Formula & Space group & System & Method & Result \\
\hline
Be2Sn2P3As & C2 & +1.2% biaxial strain in the (001) plane & r2SCAN meta-GGA & maximum first-shell As–neighbour separation r$_{max}$ 2.286 Å; strain along the (001) plane normal -0.741 % \\
ordered Al$_{0.5}$In$_{0.5}$P$_{0.25}$As$_{0.75}$ & No. 12 & +3.6% biaxial strain in the (001) plane & DFT (PBEsol) & maximum first-shell As–neighbour separation r$_{max}$ 2.954 Å; strain along the (001) plane normal -2.514 % \\
Rb3BAs2 & C2/c & at 1.5 GPa & HSE06 hybrid DFT & maximum first-shell As–neighbour separation r$_{max}$ 1.860 Å; dilatation ΔV/V -7.683 % \\
ordered Ga$_{0.75}$Al$_{0.25}$P$_{0.25}$As$_{0.75}$ & No. 25 & -1.5% uniaxial strain along [010] & r2SCAN meta-GGA & maximum first-shell As–neighbour separation r$_{max}$ 2.445 Å; average transverse strain 0.336 % \\
As1 Bi1 Se1 & No. 12 & at 1 GPa & r2SCAN+D3(BJ) & maximum first-shell As–neighbour separation r$_{max}$ 2.452 Å; dilatation ΔV/V -2.397 % \\
Cs2AuAs & Cmcm & at 4 GPa & r2SCAN meta-GGA & maximum first-shell As–neighbour separation r$_{max}$ 2.485 Å; dilatation ΔV/V -14.46 % \\
Al4NAs3 & Amm2 & +1% biaxial strain in the (010) plane & r2SCAN meta-GGA & maximum first-shell As–neighbour separation r$_{max}$ 2.496 Å; strain along the (010) plane normal -0.557 % \\
As3 In5 O2 S1 & No. 25 & - & r2SCAN meta-GGA & maximum first-shell As–neighbour separation r$_{max}$ 2.660 Å \\